Simulation summary

compound  space group  case  theory  remark  result
CuHg2AlS4  I-42m  (101) surface  r2SCAN  -  surface energy 0.3 J/m²
trigonal Zn5SeS4  P3m1  -  HSE06  -  calculated least direct gap 2.79 eV
C2H6TeI2  C2/c  (20-1) surface  r2SCAN  perhaps lowered by a distortion  surface energy 0.0 J/m²
triclinic Cs2Li2SiO4  P-1  -  r2SCAN  -  density 4.30 g/cm³; energy above competing phases -24 meV/atom; cohesive energy 4.66 eV/atom